DFT results

Zr2V3Ru in P63/mmc, (10-11) surface; r2SCAN; work function: 3.30 eV
InScO3(10-14) surface in R-3; r2SCAN; surface energy: 1.48 J/m2